formula; space group; method; imaginary part of the film's refractive index at 193 nm; film n at 193 nm
HgIn2Se3Br2; #5; r2SCAN+rVV10 with the gap of HSE06, with independent particles; 1.38; 2.29
GaAlI4; Pna21; r2SCAN with the gap of HSE06, with independent particles; 1.21; 2.17